DFT results

YHfIr<sub>2</sub> (P4/mmm, tetragonal) | r2SCAN | DOS near E<sub>F</sub> (about ±0.2 eV) 0.557 states/eV per atom | mean magnitude of the group velocity on the Fermi surface 4.012 10⁵ m/s
PbHf<sub>3</sub>O<sub>7</sub> (P2<sub>1</sub>/m, monoclinic) | r2SCAN | atomic volume 14.4 Å3/atom
AuIn8Bi2 (C2/m) | PBEsol | atomic volume 27.3 Å3/atom
HfPd6Zn5 (Cmmm), neutral Zn-on-Pd antisite (next to 2 Hf, 4 Pd and 6 Zn), 36-atom cell, from the pure elements | BEEF-vdW (remark: doubtful: it includes the strain energy of another functional's geometry) | defect formation enthalpy ΔH<sub>f</sub> 1.46 eV
Ga<sub>3</sub>As<sub>2</sub>Sb (R3, rhombohedral), neutral gallium monovacancy (V<sub>Ga</sub>) (site 1 of 4), 24-atom simulation cell | PBEsol | calculated occupied-unoccupied gap 0.000 eV
Sn<sub>3</sub>CuO<sub>4</sub>, sheet | LDA | DOS near E<sub>F</sub> (about ±0.4 eV) 0.232 states/eV per atom
Y<sub>4</sub>Zn<sub>3</sub>Ga (R-3m, rhombohedral) | HSE06 | DOS near E<sub>F</sub> (about ±0.4 eV) 0.598 states/eV per atom
Tl<sub>2</sub>CuNiF<sub>6</sub> (P4/mmm, tetragonal), neutral thallium monovacancy (V<sub>Tl</sub>), 30-atom simulation cell | r²SCAN+rVV10 (remark: not the ground state) | DOS near E<sub>F</sub> (about ±0.4 eV) 0.320 states/eV per atom | spin polarization near the Fermi level -49.72 % | net spin magnetic moment per cell 9.995 Bohr magnetons | maximum spin magnetic moment on a single atom 1.811 Bohr magnetons
HfSn<sub>4</sub>S<sub>2</sub>Se<sub>8</sub> (P3m1, trigonal), substitutional iron impurity at the tin site (Fe<sub>Sn</sub>) (site 2 of 4), 1 in every 12 substituted | r2SCAN | net spin magnetic moment per cell 2 Bohr magnetons | maximum spin magnetic moment on a single atom 2.354 Bohr magnetons
Tl<sub>2</sub>PdClBr<sub>3</sub> (Amm2, orthorhombic) | HSE06 | calculated occupied-unoccupied gap 1.760 eV
Sr<sub>6</sub>Ca<sub>6</sub>SnSi<sub>5</sub> (P-6, hexagonal) | PBEsol | formation enthalpy -0.47 eV per atom
Y<sub>2</sub>Ir<sub>3</sub>Ga (P6<sub>3</sub>/mmc, hexagonal) | GAM | DOS near E<sub>F</sub> (about ±0.4 eV) 0.648 states/eV per atom
MgCd2Hg4Te7 (P1), In substituting for Cd (site 2 of 2), 1 in 4 | LDA (remark: doubtful: it includes the strain energy of another functional's geometry) | substitution energy E<sub>sub</sub> 0.52 eV
BaAg<sub>2</sub>BiAs (P4/nmm, tetragonal), (100) facet, 4.7-Å-thick slab | HSE06 (remark: doubtful: it includes the strain energy of another functional's geometry) | γ<sub>surf</sub> 0.57 J m⁻²
Sc3Ru3BP2 (P-62m), (10-10) surface, 16.9 Å film | HSE06 (remark: doubtful: it includes the strain energy of another functional's geometry) | γ<sub>surf</sub> 2.30 J m⁻²
TiMnRhCo (F-43m, cubic) | PBEsol+DMFT | long-time d-shell moment in the paramagnet (maximum over sites) 3.708 Bohr magnetons | max. d-shell μ<sub>inst</sub> 3.838 Bohr magnetons
yttrium orthoaluminate perovskite, substitutional cadmium impurity at the aluminum site (Cd<sub>Al</sub>), 1 in every 8 substituted | r²SCAN+rVV10 | net spin magnetic moment per cell 1 Bohr magnetons | maximum spin magnetic moment on a single atom 0.181 Bohr magnetons
nickel tungstate (P2<sub>1</sub>/c, monoclinic), (001) facet, 5.0-Å-thick slab | r2SCAN | γ<sub>surf</sub> 1.00 J m⁻²
Ba<sub>2</sub>AgAuPb<sub>12</sub> (I4/mmm, tetragonal) | r2SCAN | DOS near E<sub>F</sub> (about ±0.4 eV) 0.372 states/eV per atom | E<sub>mix</sub> (ref. BaAgPb<sub>6</sub> and BaAuPb<sub>6</sub>, both P4/mmm) -0.720 meV per atom
Ba<sub>2</sub>Al (C2/m, monoclinic), (110) facet, 8.8-Å-thick slab | HSE06 | calculated bandgap energy 0.00 eV
LaPtGe3 (I4mm) | SevenNet-l3i5 (machine-learned potential) (remark: without LO-TO splitting) | highest Γ-point phonon frequency 236 1/cm
Sr<sub>3</sub>NbAl<sub>2</sub>O<sub>9</sub> (P-3m1, trigonal), neutral strontium on the aluminum site (Sr<sub>Al</sub>), supercell size: 45 atoms, reference: pure elements | r2SCAN (remark: doubtful) | defect formation enthalpy ΔH<sub>f</sub> 7.98 eV
MgGa (Cmcm, orthorhombic), substitutional lead impurity at the magnesium site (Pb<sub>Mg</sub>), 1 in every 12 substituted | mBEEF (remark: doubtful: it includes the strain energy of another functional's geometry) | substitution energy E<sub>sub</sub> 1.03 eV
MoCo8 (I4/mmm) | r²SCAN+rVV10 | DOS near E<sub>F</sub> (about ±0.4 eV) 1.001 states/eV per atom | spin polarization near the Fermi level -28.22 % | maximum spin magnetic moment on a single atom 1.804 Bohr magnetons
Ta<sub>2</sub>Ru (I4/mmm, tetragonal), (001) facet, 9.7-Å-thick slab | PBEsol+DMFT | long-time d-shell moment in the paramagnet (maximum over sites) 0.142 Bohr magnetons | max. d-shell μ<sub>inst</sub> 1.514 Bohr magnetons | m*/m<sub>band</sub> 1.055
B5N2P2As (I-4m2) | LDA | calculated largest E<sub>g</sub> near the Fermi energy 0.363 eV | calculated occupied-unoccupied gap 0.363 eV
L12 CrCo<sub>3</sub> (Pm-3m, cubic) | r2SCAN | atomic volume 10.9 Å3/atom
CaScTiPt<sub>2</sub> (I-4m2, tetragonal), (100) facet, 13.1-Å-thick slab | HSE06 (remark: doubtful: it includes the strain energy of another functional's geometry) | γ<sub>surf</sub> 1.34 J m⁻²
niobium oxide arsenate (P4/n, tetragonal), (100) facet, 6.6-Å-thick slab | PET-OMat-S (machine-learned potential) | γ<sub>surf</sub> 0.77 J m⁻²
YPtAg<sub>2</sub> (I4/mmm, tetragonal), (100) facet, 4.0-Å-thick slab | HSE06 | calculated bandgap energy 0.00 eV
ordered In<sub>0.8</sub>Al<sub>0.2</sub>N (I-4m2, tetragonal), (100) facet, 3.4-Å-thick slab | HSE06 (remark: doubtful: the cells may differ in a second way, such as a distortion that only some of them made, so their differences needn't come from the stated change) | calculated minimum vertical band gap 1.932 eV
CaV<sub>2</sub>O<sub>5</sub> (P2<sub>1</sub>/m, monoclinic), substitutional barium impurity at the calcium site (Ba<sub>Ca</sub>), 1 in every 4 substituted | PBEsol (remark: doubtful: it relaxed to a cell whose proportions differ from the given one's by over 8%) | net spin magnetic moment per cell 0.000 Bohr magnetons | maximum spin magnetic moment on a single atom 0.695 Bohr magnetons